Formula; Case; Method; Remark; Rh 3d5/2 core-electron binding energy (CEBE) from EF on a scale anchored to one measured line [eV]; Rh 3d5/2 CLS relative to the substrate component [eV]; Rh 3d5/2 core-level shift excluding final-state screening, relative to the same line of the substrate [eV]; Relaxation contribution to the Rh 3d5/2 chemical shift with respect to the substrate peak [eV]
clean (111) surface of rhodium; "surface Rh atom (bonded to 9 Rh, and to Cl of the adsorbate; level with the adsorbate-free surface's top heavy atom; one of 10 alike) beside reacted GeCl4 (split into Ge (on Rh) and 4 × Cl (on Rh)), 1.01 nm⁻² coverage"; r2SCAN ΔSCF on r2SCAN+rVV10 geometries; "its lab check passed, but had no case like this; other products may be lower"; 306.98; -0.24; -0.31; 0.07